DFT-r2SCAN run on ZrTiInN (P-6m2, No. 187), (11-20) surface plane, 6.4 Å thick finished: work function = 3.3 eV
DFT-HSE06 run on Hg2Zn3S5 (Cm, No. 8) finished: calculated largest Eg near the Fermi energy = 1.402 eV, calculated gap between the highest occupied and lowest unoccupied levels = 1.402 eV
DFT-r2SCAN run on Ta3Nb4VC2N6 (Cm, No. 8) finished: average distance from N to its 6 nearest neighbors = 2.221 Å, average distance from C to its 6 nearest neighbors = 2.212 Å
HSE06@PBE run on BiSbSe2Te (R3m), sheet, 1 layer finished: electron affinity = 4.5 eV
DFT-PBE run on InGaAlAs3 (Cm, No. 8) finished: bulk modulus B0 = 58 GPa
DFT-PBEsol run on C11b WSi2, (110) surface plane, 6.8 Å thick finished: electronic density of states near the Fermi level (within about 0.2 eV) = 0.680 states/eV per atom
PBE+D3(BJ) run on Cu2InAlO4 (P-3m1, No. 164), (10-10) surface plane, 13.3 Å thick finished: electron affinity = 4.4 eV
HSE06@PBE run on AlB3N2P2 (Cm, No. 8), (010) surface plane, 6.1 Å thick finished: electron affinity = 3.5 eV
PET-OMat-S (machine-learned potential) run on Cr4Mo3WN8 (P-3m1) finished: elastic tensor component C44 = 248.8 GPa, highest Γ-point phonon frequency of the simulation cell = 616.2 cm-1, VRH Poisson's ratio = 0.221, longitudinal acoustic velocity (polycrystalline average) = 7.641 km s⁻¹, shear sound speed (polycrystalline) = 4.576 km s⁻¹, Debye temperature (elastic) = 717.3 K
revPBE run on CdZnTe2 (P-4m2, No. 115), neutral zinc antisite on the tellurium site, 32-atom supercell, referenced to the pure elements (remark: doubtful: it includes the strain energy of another functional's geometry) finished: defect formation energy = 2.6 eV
PBE+D3(BJ) run on ZrSeTe (P3m1) finished: unit-cell parameter a = 3.801 Å, unit-cell edge length c = 6.346 Å, ρ = 6.229 g/cc, mean distance to the closest neighbouring atom = 2.749 Å, average interlayer spacing = 6.346 Å
DFT-PBE run on BaZrO3 (Imma) finished: ρ = 6.042 g/cc, mean distance to the closest neighbouring atom = 2.282 Å, unit-cell parameter a = 5.990 Å, b-axis length = 8.471 Å, unit-cell edge length c = 5.991 Å, average distance from Ba to its 8 nearest neighbors = 2.977 Å [measured: BaZrO3 (cubic, Pm-3m): density 6.26 g/cm³ (theoretical density)]
DFT-PBEsol run on HfZr3C4 (Pm-3m, No. 221), neutral carbon vacancy (next to 2 Hf and 4 Zr), supercell of 32 atoms finished: electronic density of states near the Fermi level (within about 0.4 eV) = 0.215 states/eV per atom
DFT (LDA) run on BPS4 (I-4, No. 82), (100) surface plane, 7.9 Å thick finished: electron affinity = 3.4 eV
DFT-PBEsol run on Sr2NbTiO6 (P4/mmm, No. 123), neutral oxygen vacancy (next to 2 Nb), 30-atom supercell, referenced to the pure elements finished: defect formation energy = 6.3 eV
DFT-PBEsol run on GeSiO4 (P21/c), (001) surface, 4.7 Å film (remark: doubtful) finished: surface energy = 1.1 J m⁻²